First-principles data

Ba2FeGe2O7 (P-421m), Bi substituting for Ge, 1 in 8 / PBEsol / net spin magnetization integrated over the cell: 17 μ_B / highest spin magnetic moment among all atomic sites: 3.385 μ_B
Mg2OS (#59), Mg_i^0 defect, 32-atom cell / LAK (remark: doubtful: the moment doesn't fit the electron count, so bands are partly filled on this k-mesh) / net spin magnetization integrated over the cell: 1.04 μ_B / highest spin magnetic moment among all atomic sites: 0.135 μ_B